Computed values

Pd4AgP (C2/c) | r2SCAN | mean Bader basin volume (Pd): 16.7 Å³ | mean Bader basin volume (Ag): 16.9 Å³ | mean Bader basin volume (P): 11.6 Å³
RbAgPbCl4 (P21/m) | r2SCAN+rVV10 | mean Bader basin volume (Rb): 28.7 Å³ | mean Bader basin volume (Ag): 20.1 Å³ | mean Bader basin volume (Pb): 23.6 Å³ | mean Bader basin volume (Cl): 31.1 Å³
CH3EuO7S (P41) | r2SCAN+rVV10 | mean Bader basin volume (Eu): 14.7 Å³ | mean Bader basin volume (H): 3.0 Å³ | mean Bader basin volume (C): 6.3 Å³ | mean Bader basin volume (S): 3.3 Å³ | mean Bader basin volume (O): 14.7 Å³
potassium thallium lanthanum iodide (K2TlLaI6) (R3) | r2SCAN+rVV10 | mean Bader basin volume (K): 23.2 Å³ | mean Bader basin volume (Tl): 33.6 Å³ | mean Bader basin volume (La): 23.2 Å³ | mean Bader basin volume (I): 57.6 Å³
sodium palladium uranium nitride (Na4PdU3N8) (C2/m) | r2SCAN | mean Bader basin volume (Na): 8.9 Å³ | mean Bader basin volume (Pd): 18.4 Å³ | mean Bader basin volume (U): 15.7 Å³ | mean Bader basin volume (N): 15.9 Å³
Ba4Cu3Al intermetallic (Pmm2) | r2SCAN | mean Bader basin volume (Ba): 34.2 Å³ | mean Bader basin volume (Cu): 31.6 Å³ | mean Bader basin volume (Al): 32.8 Å³
C17H17I2N2P (P-1) | r2SCAN+rVV10 | mean Bader basin volume (C): 11.1 Å³ | mean Bader basin volume (H): 6.7 Å³ | mean Bader basin volume (P): 16.5 Å³ | mean Bader basin volume (N): 11.1 Å³ | mean Bader basin volume (I): 47.6 Å³
HfPt2Ag (P4/mmm) | r2SCAN | mean Bader basin volume (Hf): 12.0 Å³ | mean Bader basin volume (Pt): 20.2 Å³ | mean Bader basin volume (Ag): 15.4 Å³
huntite-type samarium iron borate | r2SCAN+U | mean Bader basin volume (Sm): 15.4 Å³ | mean Bader basin volume (Fe): 7.6 Å³ | mean Bader basin volume (B): 1.5 Å³ | mean Bader basin volume (O): 13.2 Å³
ScNiPdZn intermetallic (F-43m) | r2SCAN | mean Bader basin volume (Sc): 9.9 Å³ | mean Bader basin volume (Ni): 15.6 Å³ | mean Bader basin volume (Pd): 19.6 Å³ | mean Bader basin volume (Zn): 13.4 Å³
La2Ir3PtGa4 intermetallic (P-4m2) | r2SCAN | mean Bader basin volume (La): 20.6 Å³ | mean Bader basin volume (Ir): 24.1 Å³ | mean Bader basin volume (Pt): 21.9 Å³ | mean Bader basin volume (Ga): 13.6 Å³
Zr3Ni8Ga (R3m) | r2SCAN | mean Bader basin volume (Zr): 13.4 Å³ | mean Bader basin volume (Ni): 13.0 Å³ | mean Bader basin volume (Ga): 15.0 Å³
Fe14CoZn intermetallic (Cmmm) | r2SCAN | mean Bader basin volume (Fe): 11.7 Å³ | mean Bader basin volume (Co): 12.2 Å³ | mean Bader basin volume (Zn): 12.0 Å³
Sr6Ca2CoFe7O24 (Cmm2) | r2SCAN+U | mean Bader basin volume (Sr): 15.0 Å³ | mean Bader basin volume (Ca): 12.0 Å³ | mean Bader basin volume (Co): 6.8 Å³ | mean Bader basin volume (Fe): 6.6 Å³ | mean Bader basin volume (O): 11.8 Å³
rubidium copper manganese telluride (Rb2Cu2MnTe4) (C2/m) | r2SCAN+rVV10 | mean Bader basin volume (Rb): 28.7 Å³ | mean Bader basin volume (Cu): 15.5 Å³ | mean Bader basin volume (Mn): 12.8 Å³ | mean Bader basin volume (Te): 41.4 Å³
Ni4Al11 (P-1) | r2SCAN | mean Bader basin volume (Ni): 24.4 Å³ | mean Bader basin volume (Al): 9.9 Å³
SrCo2AsP (I4mm) | r2SCAN | mean Bader basin volume (Sr): 18.3 Å³ | mean Bader basin volume (Co): 12.4 Å³ | mean Bader basin volume (As): 22.9 Å³ | mean Bader basin volume (P): 20.4 Å³
rubidium sodium cadmium fluoride (RbNa2Cd2F7) (I4/mmm) | r2SCAN | mean Bader basin volume (Rb): 26.5 Å³ | mean Bader basin volume (Na): 7.9 Å³ | mean Bader basin volume (Cd): 14.0 Å³ | mean Bader basin volume (F): 16.4 Å³
TiRh3 intermetallic (Pm-3m) | r2SCAN | mean Bader basin volume (Ti): 8.9 Å³ | mean Bader basin volume (Rh): 15.6 Å³
cesium indium plutonium selenide (CsInPuSe3) (P21/m) | r2SCAN+rVV10 | mean Bader basin volume (Cs): 38.3 Å³ | mean Bader basin volume (In): 24.0 Å³ | mean Bader basin volume (Pu): 20.9 Å³ | mean Bader basin volume (Se): 38.0 Å³
TiNb2Pd intermetallic (F-43m) | r2SCAN | mean Bader basin volume (Ti): 10.9 Å³ | mean Bader basin volume (Nb): 17.4 Å³ | mean Bader basin volume (Pd): 20.6 Å³
calcium zinc vanadium fluoride (CaZnVF6) (P-31c) | r2SCAN+U | mean Bader basin volume (Ca): 12.0 Å³ | mean Bader basin volume (Zn): 8.5 Å³ | mean Bader basin volume (V): 10.4 Å³ | mean Bader basin volume (F): 14.7 Å³
ScZrTi intermetallic (Cmcm) | r2SCAN | mean Bader basin volume (Sc): 16.3 Å³ | mean Bader basin volume (Zr): 26.1 Å³ | mean Bader basin volume (Ti): 23.3 Å³
calcium nickel platinum phosphide (Ca2Ni3PtP4) (P-4m2) | r2SCAN | mean Bader basin volume (Ca): 12.1 Å³ | mean Bader basin volume (Ni): 12.3 Å³ | mean Bader basin volume (Pt): 19.8 Å³ | mean Bader basin volume (P): 17.2 Å³
magnesium scandium neptunium oxide (MgScNpO6) (P-31c) | r2SCAN | mean Bader basin volume (Mg): 4.6 Å³ | mean Bader basin volume (Sc): 8.8 Å³ | mean Bader basin volume (Np): 13.0 Å³ | mean Bader basin volume (O): 13.8 Å³
tantalum vanadium phosphide (TaVP) (P-62m) | r2SCAN | mean Bader basin volume (Ta): 14.2 Å³ | mean Bader basin volume (V): 10.1 Å³ | mean Bader basin volume (P): 16.8 Å³
bismuth disulfide (C2/m) | r2SCAN+rVV10 | mean Bader basin volume (Bi): 22.2 Å³ | mean Bader basin volume (S): 28.8 Å³
SrCa2Zn3 (P4/mmm) | r2SCAN | mean Bader basin volume (Sr): 21.6 Å³ | mean Bader basin volume (Ca): 15.6 Å³ | mean Bader basin volume (Zn): 34.3 Å³
V5Mo4Au intermetallic (P4/mmm) | r2SCAN | mean Bader basin volume (V): 10.8 Å³ | mean Bader basin volume (Mo): 17.9 Å³ | mean Bader basin volume (Au): 21.1 Å³
molybdenum chromium phosphide (MoCrP2) (P63/mmc) | r2SCAN | mean Bader basin volume (Mo): 13.7 Å³ | mean Bader basin volume (Cr): 9.9 Å³ | mean Bader basin volume (P): 16.9 Å³
strontium rhodium boride (SrRh6B4) (P6/mmm) | r2SCAN | mean Bader basin volume (Sr): 17.2 Å³ | mean Bader basin volume (Rh): 17.8 Å³ | mean Bader basin volume (B): 7.6 Å³
GeV4S8 (I-4m2) | r2SCAN | mean Bader basin volume (Ge): 14.0 Å³ | mean Bader basin volume (V): 9.4 Å³ | mean Bader basin volume (S): 22.9 Å³